Simulation summary

RPBE predicts that the [11-2] symmetric tilt boundary Σ83 (735) in face-centred cubic rhodium (remark: not checked against measurements) has a work of separation, W_sep of 3.00 J/m². r²SCAN gives the fcc Cu Σ67(972)/[-111] symmetric tilt GB (remark: not checked against measurements) a work of separation, W_sep of 2.86 J/m².